Calculated properties

With r²SCAN, we obtain for the Mg_Cu–Cl_Cu defect pair in Cu (Fm-3m, cubic) (periodic simulation cell of 108 sites) a Mg–Cl distance in the lowest-energy configuration found of 2.51 angstrom. Calculations on Ir_{Ga} in ZnGaInO4 (P2/m, monoclinic) (ordered-cation model, N↑ − N↓ equivalent to 0 μB at q = +2 and 1 μB at q = +1) with DD-r2SCAN yield an offset ΔQ of the potential energy curve minima for charge states +2 and +1 of 2.92 amu^½ Å and a ΔR_max between charge states +2 and +1 of 0.18 angstrom. Calculations on a Ga atom (bonded to 3 C, and to 2 Ni of the surface) of intact adsorbed GaMe3 on bare NiSi(010), in the setting Pnma, whose b is the shortest axis (coverage 0.89 per nm²) with r2SCAN+rVV10 (remark: the thin slab distorts; the surface is metastable, as it has a lower form; at best metastable, as a reacted form is lower) yield a length of the shortest gallium–carbon bond of 1.98 angstrom, a Ga-C bond length (max) of 2.22 angstrom, a distance from Ga to the nearest surface Ni atom of 2.50 angstrom, a largest Ga(adsorbate)–Ni(surface) bond distance of 2.53 angstrom and a Δz above the uppermost heavy atom of the adsorbate-free surface of 2.1 angstrom. With RPBE//r2SCAN+rVV10, we obtain for the ligand transfer F* + AlCl(CH3)2 → CH3* + AlFCl(CH3), which hands CH3 to a top Hf atom (originally bonded to 5 F and 3 O; already with 1 CH3 in place of as many F) on fluorinated monoclinic HfO2(-111), with 18.3 F per nm² (1.31 nm² cell) (remark: r2SCAN+rVV10 missed its lab check on barriers; a higher saddle may lie on the way; a lower path may exist; a surface atom is also pulled from its site; the barrier may be largely the molecule's release from another site; the product has a lower form; the starting surface has a lower form; the surface is metastable, as it has a lower form; this method's largest rise lies between other states) an overall energy barrier, desorption included (largest energy rise from any state to any later state) of 0.77 eV. With HSE06+rVV10 on r2SCAN+rVV10 geometries, we obtain for Y single atom on free-standing 1L 1H-MoS2 with three S column vacancies about one ring (remark: not checked against measurements; leaving the opening costs more) an Eb for penetration through the sheet, from the landing site of 2.92 eV. With r2SCAN ΔSCF on r2SCAN+rVV10 geometries, we obtain for an F atom (bonded to Ti of the surface; one of 2 alike) of reacted NF3 (split into N (on Si and Ti), F (on Si) and 2 × F (on Ti)) on bare C54-TiSi2(001) (coverage 0.64 per nm²) (remark: its lab check passed, but had no case like this; the thin slab distorts; the surface is metastable, as it has a lower form; other products may be lower) a F 1s core-electron binding energy (CEBE) from EF on a scale anchored to one measured line of 683.69 eV. With PBEsol ΔSCF on r2SCAN+rVV10 geometries, we obtain for a C atom (in C6H10; bonded to 2 C, and to N of the surface) of reacted 3-hexyne (inserted into a surface Si-N bond) on a-Si3N4 with 4.3 NH2/nm² and 4.3 NH/nm² (adsorbate coverage of 0.86 per nm²) (remark: not checked against measurements; one small patch, and a learned potential made the glass; the surface is metastable, as it has a lower form; other products may be lower) a core-level C 1s binding-energy shift (relative to C bonded to 2 C in gaseous hexyne) of -0.70 eV. Calculations on the aqueous conversion of [Y(C2H3O2)(H2O)6]²⁺ (dodecahedral, singlet, ligand bound by 2 carboxyl O) to [Y(C2H3O2)(H2O)8]²⁺ (tricapped trigonal prismatic, singlet, ligand bound by 1 carboxyl O) (balanced by liquid water; ligand, in any protonation state: acetate) with PBE0-D3(BJ)/SMD//B3LYP-D4 with no outer waters (remark: not checked against measurements) yield a standard Gibbs energy difference (products − reactants) at 25 °C of 22.7 kJ/mol.